First-principles data

Calculations on neutral antisite indium on the gallium sublattice (InGa) (4-fold site) in Sr₂Mg₄InGa₃ (P4̄m2, #115) (periodic cell with 30 atoms) with DFT-LDA yield a N(E) within ~0.4 eV of EF of 0.510 states/eV per atom.